[HSE] indium monobismuthide in #129, +2.4% (001) biaxial strain, out-of-plane dimension fixed: calculated band gap = 0.00 eV